DFT results

* Zn2SnSiAs4 in I-42m, no. 121: r2SCAN elastic stiffness constant C11 107 GPa, elastic stiffness constant C12 51.5 GPa, elastic stiffness constant C13 51.2 GPa, elastic stiffness constant C33 107 GPa, elastic stiffness constant C44 53.4 GPa, elastic stiffness constant C66 55.0 GPa